Simulation summary

Rb2CaZnF6 (Fm-3m) was studied in DFT-PBEsol, where its calculated E_gap equals 5.5 eV. Ta2Ge (I4/mmm) was studied in DFT-r2SCAN, where its lowest optical-branch frequency at the BZ center (negative for an imaginary mode) equals 167.6 cm⁻¹.